Calculated properties

In2GaAlN4 (P3m1), +1.6% biaxial strain in the (0001) plane | PBEsol | out-of-plane strain ε_⊥ for the (0001) orientation -0.975 %
trigonal VSnS2Se2 (P3m1), +2% biaxial strain in the (0001) plane | PBE+D3(BJ) | out-of-plane strain ε_⊥ for the (0001) orientation -2.040 %
rhombohedral Sr3CoIrO6 (R-3c), +3% biaxial strain in the (0001) plane | PBEsol | out-of-plane strain ε_⊥ for the (0001) orientation -1.623 %
In4Te2SeS (P3m1), -0.75% biaxial strain in the (0001) plane | PBE+D3(BJ) | out-of-plane strain ε_⊥ for the (0001) orientation 0.548 %